First-principles data

HfZrPt2S8 (hafnium zirconium platinum sulfide) (C2/m, #12); r2SCAN+D3(BJ); highest zone-centre vibration of the computed cell: 353.4 cm⁻¹; energy of mixing from HfPtS4 and ZrPtS4 in the P-3m1 structure: 0.179 meV/atom
Sr2PtO4 (strontium platinum oxide) (Cmmm, #65); GGA-PBEsol; highest zone-centre vibration of the computed cell: 525.1 cm⁻¹
InCuTe2 (indium copper telluride) (P-42_1m, #113), keeping the ScCuTe2 lattice; SevenNet-l3i5 (machine-learned potential); highest zone-centre vibration of the computed cell: 176.6 cm⁻¹
antiperovskite Ca3SnO (Pm-3m, #221); HSE; highest zone-centre vibration of the computed cell: 346.1 cm⁻¹
Sb8Te3S9 (Pm); rVV10; highest zone-centre vibration of the computed cell: 297.4 cm⁻¹; energy of mixing from Sb2S3 and Sb2Te3 in the Pnma structure: 18.59 meV/atom; hole mass (harmonic mean over directions): 0.702 m_e
Zn2CdHgSe4 (I-42m); rev-vdW-DF2; highest zone-centre vibration of the computed cell: 199.3 cm⁻¹
BeZnS2 (Pmn21); SG4; highest zone-centre vibration of the computed cell: 593.0 cm⁻¹
In5As4P (Imm2); r²SCAN; highest zone-centre vibration of the computed cell: 311.7 cm⁻¹
Mg2HgS3 (magnesium mercury sulfide) (Cc, #9); r²SCAN; highest zone-centre vibration of the computed cell: 352.9 cm⁻¹
ordered SnSe0.25S0.75 (Cm, #8); GGA-PBEsol; highest zone-centre vibration of the computed cell: 280.8 cm⁻¹; energy of mixing from SnS and SnSe in the I4/m structure: 3.219 meV/atom
ordered Zn0.5Cd0.5At2 (P2/m, #10); PET-MAD-S 1.6+D3(BJ) (machine-learned potential); highest zone-centre vibration of the computed cell: 146.6 cm⁻¹; energy of mixing from CdAt2 and ZnAt2 in the P-3m1 structure: 5.630 meV/atom
CoCN2 (P6_3/mmc, #194); HSE (remark: doubtful: the cells may be in different spin or electronic states, so their differences needn't come from the stated change); highest zone-centre vibration of the computed cell: 2046 cm⁻¹
RbMgH3 (R-3m); GGA-PBEsol; highest zone-centre vibration of the computed cell: 1360 cm⁻¹
Ca2SbAu (I4/mmm, #139); MACE-MPA-0 (machine-learned potential); highest zone-centre vibration of the computed cell: 168.3 cm⁻¹
Ba4Cd2Bi3As (Cm); r²SCAN; highest zone-centre vibration of the computed cell: 142.9 cm⁻¹; energy of mixing from Ba2CdBi2 and Ba2CdAs2 in the Cmc21 structure: 7.788 meV/atom
LaTlSTe (R3m, #160); GGA-PBEsol; highest zone-centre vibration of the computed cell: 214.7 cm⁻¹